Calculated properties

| formula | space group | system | method | remark | result |
|---|---|---|---|---|---|
| Mn2Au3Al | P4mm | (110) surface, 7.1 Å film | PBEsol+DMFT | - | maximum PM-phase persistent d-shell moment 3.958 μB; largest instantaneous d-shell magnetic moment 4.036 μB |
| Ni₅AlSe₂ | I4/mmm | 2D form, 1 layer thick | PBEsol+DMFT | - | maximum PM-phase persistent d-shell moment 0.079 μB; largest instantaneous d-shell magnetic moment 1.020 μB; mass enhancement factor 1.401 |
| Ti₂Ir₂Co₂ZnIn | P4̄m2 | - | PBEsol+DMFT | - | maximum PM-phase persistent d-shell moment 0.524 μB; largest instantaneous d-shell magnetic moment 1.562 μB |
| Mn₈N | Fm3̄m | carbon substitutional on nitrogen, 1 in every 4 substituted | PBEsol+DMFT | - | maximum PM-phase persistent d-shell moment 3.661 μB; largest instantaneous d-shell magnetic moment 3.793 μB |
| (010) Sr2PbO4-type Mn₂GeO₄ surface | - | thickness t = 13.9 Å | PBEsol+DMFT | not the ground state | maximum PM-phase persistent d-shell moment 4.842 μB; largest instantaneous d-shell magnetic moment 4.858 μB |
| (001) CoPt₅Ni₆ surface | Immm | thickness t = 5.6 Å | PBEsol+DMFT | - | maximum PM-phase persistent d-shell moment 1.725 μB; largest instantaneous d-shell magnetic moment 1.940 μB |
| Zr2VN2 | C2/m | (110) surface, 8.2 Å film | PBEsol+DMFT | - | maximum PM-phase persistent d-shell moment 0.287 μB; largest instantaneous d-shell magnetic moment 1.795 μB; mass enhancement factor 1.155 |
| Hf2S | P63/mmc | Fe substituting for Hf, 1 in 16 | PBEsol+DMFT | - | maximum PM-phase persistent d-shell moment 2.703 μB; largest instantaneous d-shell magnetic moment 2.856 μB |
| Hf₂Co₁₂Si₇ | P6̄ | neutral vacant hafnium site (18-fold site), 42-atom host supercell | PBEsol+DMFT | - | maximum PM-phase persistent d-shell moment 0.295 μB; largest instantaneous d-shell magnetic moment 1.478 μB |
| Hf5Ti5Ge6 | Amm2 | - | PBEsol+DMFT | - | maximum PM-phase persistent d-shell moment 0.203 μB; largest instantaneous d-shell magnetic moment 1.637 μB |
| (001) LaNiGe₂ surface | Cmcm | thickness t = 4.2 Å | PBEsol+DMFT | - | maximum PM-phase persistent d-shell moment 0.090 μB; largest instantaneous d-shell magnetic moment 1.007 μB; mass enhancement factor 1.122 |
| A15 Ti3Ir | Pm-3n | - | PBEsol+DMFT | - | maximum PM-phase persistent d-shell moment 0.197 μB; largest instantaneous d-shell magnetic moment 1.634 μB; mass enhancement factor 1.195 |
| RbMnAs | P4/nmm | neutral As-on-Mn antisite, 24-atom cell | PBEsol+DMFT | - | maximum PM-phase persistent d-shell moment 3.481 μB; largest instantaneous d-shell magnetic moment 3.654 μB |
| CuPbAsO₄ | P1̄ | neutral copper-on-lead antisite, 28-atom host supercell | PBEsol+DMFT | - | maximum PM-phase persistent d-shell moment 0.963 μB; largest instantaneous d-shell magnetic moment 0.989 μB |
| Co₂PtTe₆ | P3̄1m | - | PBEsol+DMFT | - | maximum PM-phase persistent d-shell moment 0.082 μB; largest instantaneous d-shell magnetic moment 1.323 μB; mass enhancement factor 1.097 |
| (100) Ni₄ZnAl surface | C2/m | thickness t = 3.8 Å | PBEsol+DMFT | - | maximum PM-phase persistent d-shell moment 0.212 μB; largest instantaneous d-shell magnetic moment 0.949 μB; mass enhancement factor 1.922 |